Simulation summary

Crystal; Space group; Case; Functional; Remark; Result
Ti5Co2; C2/c; under 5 GPa pressure; r²SCAN; doubtful: the cell's symmetry or starting geometry may have kept it from a lower structure; "lattice constant a 13.37 Å; lattice constant b 5.596 Å; lattice constant c 5.460 Å; density 5.808 g/cm³; mean distance to the nearest neighbour 2.301 Å; shortest distance from Ti to its first shell of neighbours 2.187 Å"
Sn2Ge5Te7; R-3m; +2% axial strain in the [0001] direction; r²SCAN; -; "lattice constant a 4.271 Å; lattice constant c 75.44 Å; density 6.245 g/cm³; mean distance to the nearest neighbour 3.029 Å; shortest distance from Ge to its first shell of neighbours 3.004 Å; longest distance from Ge to its first shell of neighbours 3.012 Å"
Cu4In2Sn; R-3m; under 6 GPa pressure; r²SCAN; -; "lattice constant a 3.075 Å; lattice constant c 41.63 Å; density 8.804 g/cm³; mean distance to the nearest neighbour 2.621 Å; shortest distance from Cu to its first shell of neighbours 2.426 Å; longest distance from Cu to its first shell of neighbours 2.711 Å"
Ta7Cu6; R-3m; -; r²SCAN; -; "lattice constant a 4.961 Å; lattice constant c 27.34 Å; density 14.09 g/cm³; mean distance to the nearest neighbour 2.578 Å; shortest distance from Cu to its first shell of neighbours 2.440 Å; longest distance from Cu to its first shell of neighbours 3.014 Å"